In the lab, SiC (P63mc) shows a band gap of 3.0 eV (6H, indirect). PBEsol predicts that 6H-SiC has a calculated band gap of 1.9 eV.